Q: What does harmonic transition-state theory on rev-vdW-DF2 give for CH$_{3}$C(CH$_{2}$)NCCH(ads) → CH$_{3}$C(CH)NCCH(ads) + H(ads) on CoSi(100) with mixed Co/Si termination (remark: this method missed its lab check on barriers)?
A: The log10 of the forward rate constant in s⁻¹ (200 °C) is 6.9, the log10 of the forward rate constant in s⁻¹ (300 °C) is 8.0, the log10 of the forward rate constant in s⁻¹ (400 °C) is 8.8 and the log10 of the backward rate constant in s⁻¹ (300 °C, per site at unit coverages) is 8.2.

Q: What does r²SCAN+rVV10//rev-vdW-DF2 give for the reaction Ru(C2H5)Cp(CO)2* + O* → Ru(cyclo[CCHCHCHCH])(C2H5)(CO)2* + OH* on Ru(10-11) (remark: this method puts whole depositions too far uphill; a ligand is bound by another atom than usual; a pose with a barely broken bond is lower)?
A: The reaction energy (each species adsorbed separately) is -1.01 eV.

Task: estimate the HSE06-D3(BJ)//r²SCAN+rVV10 result for the reaction AsH3(g) → AsH2* + H* (dissociative adsorption) at the two atoms of the upper terrace's last dimer (bare Si and bare Si) on H-covered Si(001)-(2×1) with rebonded SB step edges, apart from the reacting sites (4.73 nm² simulation cell) (remark: r2SCAN+rVV10 missed its lab check on barriers).
Answer: activation barrier (from the adsorbed state) 0.48 eV, transition-state energy (relative to the separated reactants) -0.33 eV and reverse barrier 2.24 eV

Q: What does HSE06 ΔSCF on r²SCAN geometries give for substitutional Hg on the Si site (HgSi) in quartz (O$_{2}$Si) [#154] (charge -2, atom: O with 1 Si at 1.57 Å and 1 Hg at 2.13 Å, 2.1 Å from the defect) (remark: such values missed their lab check)?
A: The core-level O 1s binding-energy shift (relative to the perfect crystal) is -4.09 eV.

Q: What does transition-state theory on HSE06-D3(BJ)//r²SCAN+rVV10 give for the reaction GeCl4(g) → GeCl3* + Cl* (dissociative adsorption; GeCl3 goes to the Si atom and Cl to the Ge atom) at neighbouring atoms of two dimers in one row (bare Si and bare Ge) on otherwise H-terminated Si(001)-(2×1) (2.36 nm² simulation cell) (remark: r2SCAN+rVV10 missed its lab check on barriers; a lower path may exist)?
A: The log10 of the rate constant of crossing the barrier in s⁻¹ (from the adsorbed state, 800 °C) is 11.4 and the log10 of the rate constant of crossing the barrier in s⁻¹ (from the adsorbed state, 1000 °C) is 11.6.

Task: estimate the r²SCAN with half a core hole result for an O atom (neighbours In at 2.06 Å (which has 6 O), In at 2.15 Å (5 O), In at 2.19 Å (5 O)) in a-In–Ga–Zn–O with cation ratio In:Ga:Zn = 3:1:1 (defect-free, melt-quenched sample 2, broadened by 1 eV, energy scale aligned to the experimental peak of ZnO) (remark: such values missed their lab check; a learned potential made the glass).
Answer: onset of the O K-edge absorption (where the cross-section reaches 0.25 Mb) 530.69 eV, centroid of the O K-edge absorption (over 528 to 548 eV) 538.39 eV, peak energy of the O K-edge absorption (1st of 2 peaks) 532.5 eV and peak energy of the O K-edge absorption (2nd of 2 peaks) 538.6 eV

Q: What does HSE06 give for substitutional B on the Si site (BSi) in zircon-type HfO$_{4}$Si (charge 0, spin 1/2, about Cs symmetry, nucleus: Si with 4 O at 1.62 to 1.63 Å, 3.2 Å from the atom with the most spin) (remark: the isotropic part lacks core polarization)?
A: The principal ²⁹Si hyperfine value (smallest in size) is 0.12 MHz, the principal ²⁹Si hyperfine value (middle in size) is 1.16 MHz and the principal ²⁹Si hyperfine value (largest in size) is 1.29 MHz.

Q: What does ωB97M-V/SMD//B3LYP-D4 give for SiH$_{2}$(SiH$_{3}$)-SiH$_{3}$ + OH⁻ + N(CH$_{3}$)$_{4}$⁺ (aqueous Si–Si cleavage, Si cluster model) (3 additional explicit water molecules, 1 M preassociated etchant, associative pathway) (remark: this method missed its lab check)?
A: The electronic energy of the reactant complex relative to the separated reactants is -22.6 kJ/mol, the electronic energy of the first transition state relative to the separated reactants (Si-O forms) is -20.8 kJ/mol, the electronic energy of the first intermediate relative to the separated reactants (adduct) is -35.4 kJ/mol, the electronic energy of the second intermediate relative to the separated reactants (with the bond broken and a new group on the center) is -24.9 kJ/mol, the electronic energy of the third transition state relative to the separated reactants (H transfer) is -17.5 kJ/mol and the electronic energy of the product complex relative to the separated reactants is -122.3 kJ/mol.

Task: estimate the r²SCAN+rVV10 result for the reaction C4H9S* → C4H8 + SH* at a full inhibitor layer of butanethiol (bound by BuSH → C4H9S* + ½ H2; 5.9 per nm²) on bare (110) face of molybdenum (1.54 nm² periodic slab model) (remark: this method missed its lab check on layers' densities and losses).
Answer: reaction energy (to the adsorbed products) 1.15 eV, reaction energy (to the separated products) 1.62 eV and desorption energy of the gaseous product 0.46 eV

Q: What does PBE0-D3(BJ)/SMD//B3LYP-D4 give for the aqueous reaction H2O2 + H10OSi5 (SMILES O[SiH]1[SiH2][SiH2][SiH2][SiH2]1) → H2O + H10O2Si5 (SMILES O[SiH]1O[SiH2][SiH2][SiH2][SiH2]1) (1 M undissociated species in pure water, implicit solvent only) (remark: checked against only a few measurements)?
A: The Gibbs energy of reaction at 25 °C is -497.8 kJ/mol.

Task: estimate the HSE06 (relaxed in HSE06) result for interstitial O in amorphous In-Ga-Zn oxide (In:Ga:Zn = 1:4:1) (at a site where it rests at charge 0 as a peroxide ion, with O bonded to Ga at 1.90 Å, Zn at 2.00 Å, and O bonded to Ga at 2.00 Å, Ga at 2.18 Å) (remark: a learned potential made the glass; not checked against measurements, and a related check on crystals missed; one site in one model).
Answer: effective correlation energy U 0.10 eV

Task: estimate the HSE06 on r²SCAN+rVV10 geometries result for wurtzite Al$_{0.67}$Sc$_{0.33}$N doped with 8.33% B on the cation sites (zero external stress, single Al$_{28}$Sc$_{16}$B$_{4}$N$_{48}$ SQS cell, concerted ferroelectric switching via layered hexagonal geometry).
Answer: calculated band gap (at the transition state) 2.81 eV

Q: What does PBEsol on r²SCAN geometries give for Ni diffusing by the vacancy mechanism in NZr [#225] (substitutional on the Zr site, paired with V_Zr) (remark: not checked against measurements; activation energies built on it missed their lab check)?
A: The migration barrier (in all three dimensions) is 2.71 eV and the top of the highest hop in which the guest moves (above the lowest guest-vacancy pair) is 2.71 eV.

Task: estimate the r²SCAN+rVV10 result for the reaction Ru(chd)(CO)2* + H2 → Ru(chd)(CO)2(H2) (which leaves the surface) on amorphous Si3N4 with 4.3 NH2 and 4.3 NH per nm², carrying the product of Ru(chd)(CO)3 → Ru(chd)(CO)2* + CO (1.16 nm² periodic slab model) (remark: one patch of a glass that a learned potential made; the slab has a lower form).
Answer: Bader charge of the reacting N atom at the transition state -1.56 e and Bader charge of the reacting Ru atom at the transition state 0.79 e

Task: estimate the HSE06 on r²SCAN geometries result for an O atom (bonded to 1 Ga and 2 Zn; 3.39 Å from the defect) at interstitial H (charge -1; as H on metal; nearest metals Ga at 1.5 Å, Ga at 2.5 Å, Zn at 2.8 Å, Ga at 3.3 Å and Ga at 3.4 Å) in low-density a-InGaZnO$_{4}$ model with ρ = 5.53 g·cm⁻³ (remark: such values missed their lab check; a learned potential made the glass; usually not the lowest form at this charge; includes a lasting rearrangement of the glass).
Answer: quadrupole coupling C_Q of ¹⁷O 5.03 MHz

Q: What does r²SCAN+rVV10 give for one Mg atom on free-standing monolayer 1T-PtSe2 with one Se vacancy in the upper face (remark: this method missed its lab check)?
A: The binding energy (at its deepest site, against the free atom, positive if bound) is 2.77 eV, the energy relative to the free atom (at the transition state for passing through) is -1.27 eV, the energy relative to bulk Mg (at its deepest site) is -0.96 eV, the energy relative to bulk Mg (at the transition state for passing through) is 0.54 eV, the energy relative to an adatom on the pristine sheet (at its deepest site) is -1.80 eV and the energy relative to an adatom on the pristine sheet (at the transition state for passing through) is -0.29 eV.

Task: estimate the detailed balance with unit sticking on r²SCAN+rVV10//rev-vdW-DF2 result for AlBr$_{3}$ on the (110) surface of tungsten (remark: the same calculation in rev-vdW-DF2 missed its lab check on binding energies; a pose with a barely broken bond is lower; some starts fell apart, so it may be short-lived).
Answer: log10 of the desorption rate constant in s⁻¹ (200 °C) -16.1, log10 of the desorption rate constant in s⁻¹ (300 °C) -10.4 and log10 of the desorption rate constant in s⁻¹ (400 °C) -6.5

Task: estimate the r²SCAN+rVV10 result for a 5-layer stack of BN in Ab Ca Ac Ca Ab stacking (bottom-up stacking notation, uppercase anions).
Answer: lattice constant (fixed at the lone layer's) 2.498 Å

Q: What does HSE06 give for O vacancy near the amorphous SiO$_{2}$/amorphous InGaZnO$_{4}$ interface (model 2) (1.2 Å into the amorphous InGaZnO4 from interface 1, total charge +1, reaction: H in the O vacancy → the vacancy + H on a nearby anion) (remark: one path at one site in one model; not checked against measurements)?
A: The forward barrier is 1.33 eV.

Q: What does rev-vdW-DF2 give for the reaction AlCl3* → AlCl2* + Cl* on Al/Sc-terminated Al3Sc(111) (remark: this method puts whole depositions too far uphill)?
A: The reaction energy (each species adsorbed separately) is -0.23 eV.

Q: What does LAK on r²SCAN geometries give for a Ga atom (bonded to 4 O; to 5 O without the defect; 3.22 Å from the defect) at an O vacancy holding one H (charge -1; as H on metal; the missing O was bonded to 2 In and 1 Ga; nearest metals In at 1.8 Å, In at 2.2 Å, Ga at 2.9 Å, Ga at 3.2 Å and Ga at 3.2 Å) in amorphous indium-gallium oxide (2:1 In:Ga) (remark: such values missed their lab check; a learned potential made the glass; it may ionize in a larger cell; metals trap two of the electrons, and in HSE06 such forms are almost never as stable as charge +1; the sign means little, as η is near 1)?
A: The quadrupole coupling C_Q of ⁷¹Ga is -17.8 MHz.

Task: estimate the HSE06-D3(BJ) on r²SCAN+rVV10 geometries result for one H2 molecule on free-standing graphene with a single C vacancy (remark: r2SCAN+rVV10 missed its lab check on the few such cases measured; the molecule can also react with the sheet).
Answer: adsorption energy (in its physisorption well, negative if bound) -0.061 eV

Q: What does ωB97M-V//r²SCAN+rVV10 give for aniline adsorbed on bare monoclinic HfO2(001) (undissociated, 0.95 molecules/nm²) (remark: the surface is metastable, as it has a lower form)?
A: The adsorption energy (negative if bound) is -1.75 eV.

Task: estimate the LDA result for rutile TiO2 with 1 W for Ti and 2 N for O in 8 formula units (lowest arrangement found, stress-free, space group Cm, the ideal rutile cell's axes a ≤ b, single domain at 0 K and fixed strain) (remark: the same calculation in r2SCAN+rVV10 missed its lab check; the cell is polar, so this may be a frozen ferroelectric's response; undoped rutile TiO2 comes out much too soft).
Answer: mean static permittivity 217, static permittivity along a 224, static permittivity along b 224 and static permittivity along c 204

Q: What does r2SCAN give for interstitial H near the interface of SiO2 on Si(001) (model 2) (0.4 Å into the Si from interface 2, bonded to 2 Si at charge +1, bonded to 1 Si at charge -1, Fermi level at the VBM of Si, against H2 molecules) (remark: one site in one model; not checked against measurements)?
A: The formation energy (charge 0) is 1.11 eV and the formation energy (charge -1) is 1.64 eV.

Task: estimate the r2SCAN result for HfO$_{2}$ with the monoclinic P21/c structure, Ba acceptors on 3.12% of the cation sublattice, O-site vacancies (1.56%) providing charge compensation (on a (111) polar-phase template at +2% epitaxial strain, in its own energetically favored orientation, one Hf$_{31}$BaO$_{63}$ quasirandom configuration) (remark: not checked against measurements).
Answer: energy relative to the polar Pca21 film -13.6 meV per formula unit

Q: What does ωB97M-V/SMD//B3LYP-D4 with 12 explicit outer waters and a learned potential's vibrations give for the aqueous conversion of [Cd(C3H4N2)(OH)(H2O)4]⁺ (octahedral, singlet, ligand bound by 1 ring N, protonated at ring N) to [Cd(C3H4N2)(OH)(H2O)3]⁺ (trigonal bipyramidal, singlet, ligand bound by 1 ring N, protonated at ring N) (balanced by liquid water; ligand, in any protonation state: imidazole) (remark: not checked against measurements; unsure by about 10 kJ/mol)?
A: The standard Gibbs energy change at 25 °C is 10.0 kJ/mol.

Q: What does CCSD(T)//PBE0-D3(BJ) give for the gas-phase reaction Sn(CF3)Cl3 → SnCl3 + CF3?
A: The bond dissociation enthalpy at 298 K is 240.5 kJ/mol.

Task: estimate the r2SCAN result for the fcc Rh(001) / 3.5 O atoms per nm² / fcc Rh(001) junction (listed from the bottom up, close-packed rows parallel) (remark: this method missed its lab check; an idealized interface; it has moments that may be an artifact).
Answer: work of separation (at the weakest cut) 4.00 J/m²

Q: What does r2SCAN give for Fe on Ir's site at the top of the slip by 1/6[11-2] on (111) in Ir [#225] (remark: not checked against measurements)?
A: The segregation energy (on the site nearest the fault plane, negative if bound) is -0.090 eV and the change in the fault energy per 1% of sites (estimated for a dilute random solution) is -6.9 mJ/m².

Q: What does r2SCAN give for a Zn atom (bonded to 4 O; 3.26 Å from the defect) at interstitial H (charge +1; as a hydroxyl; nearest metals In at 2.5 Å, In at 2.7 Å, Zn at 2.8 Å, In at 2.9 Å and In at 3.0 Å) in a-In–Ga–Zn–O with cation ratio In:Ga:Zn = 5:1:3 (remark: such values missed their lab check; a learned potential made the glass)?
A: The quadrupole coupling C_Q of ⁶⁷Zn is 15.5 MHz and the field-gradient asymmetry η is 0.58.

Q: What does HSE06 give for a vacancy of O next to a vacancy of O in cubic Y2O3 [Ia-3] (charge -1, spin 1/2, about C2 symmetry, nucleus: O with 4 Y at 2.22 to 2.30 Å, 4.54 Å from the atom with the most spin, mean of 2 alike)?
A: The net p spin on the atom (in its PAW sphere) is 0.005 electrons.